Calculated properties

[DFT (PBEsol)] V₂AlN (space group P6₃/mmc), neutral Al_{V}, 32-atom cell, from the pure elements: energy of formation = 1.29 eV
[DFT (PBEsol)] Ca₅PdAu₄ (space group P4/mmm), (110) face, 10.0 Å film: WF = 2.84 eV
[r2SCAN meta-GGA] IrNiSi (space group F4̄3m): calculated energy gap = 0.00 eV
[PET-OMat-S (machine-learned potential)] SrAgCu2Sb2 (space group P-3m1), Hf substituting for Sr, 1 in 4: substitution energy = 1.73 eV
[DFT (PBEsol)] Sc₂Pt₉Zn (space group P4/mmm), neutral v_{Sc}, 24-atom cell: N(E) within ~0.4 eV of EF = 0.784 states/eV per atom
[HSE06 hybrid DFT] NbPdZn₂, (110) slab, about 8 Å thick (on the ordered crystal's own axes), with Ta for the outermost Nb: N(E) within ~0.2 eV of EF = 0.508 states/eV per atom
[DFT (PBEsol)] InMnI₃ (space group C2/m), (110) face, 8.5 Å film (remark: not the ground state): highest spin magnetic moment among all atomic sites = 4.329 μ_B
[vdW-DF2] Y₃Rh₂In (space group P4/mmm), (110) face, 4.8 Å film (remark: doubtful): N(E) within ~0.2 eV of EF = 0.715 states/eV per atom
[r2SCAN meta-GGA] WIr₂In (space group P4/mmm), Ag_{In}, 1 in 8: a-axis length = 2.859 angstrom, cell length c = 7.722 angstrom, ⟨d⟩ from the doped site to its 12 NNs = 2.860 angstrom, volume change per atom = -0.339 %
[r2SCAN meta-GGA] CsCl-type RhIn (space group Pm-3m), Ta substituting for Rh, 6.25% Ta: N(E) within ~0.4 eV of EF = 0.510 states/eV per atom
[r2SCAN meta-GGA] CeCoC₂ (space group Cc), (010) face, 7.8 Å film: surface energy per unit area = 1.46 J/m2
[TASK] SrCaSb (space group I4/mmm): hole effective mass (harmonic mean over directions) = 4.547 m_e
[B3LYP] KCrTe₂ (space group R3̄m): highest spin magnetic moment among all atomic sites = 3.296 μ_B
[rVV10] GaBNP (space group C2/m): calculated energy gap = 1.38 eV
[r2SCAN meta-GGA] MgIrRhAl (space group F-43m), neutral Ir-on-Mg antisite, 32-atom cell: N(E) within ~0.4 eV of EF = 0.345 states/eV per atom
[r2SCAN meta-GGA] IrPd3As8 (space group R-3), (0001) surface, 10.4 Å film: surface energy per unit area = 1.33 J/m2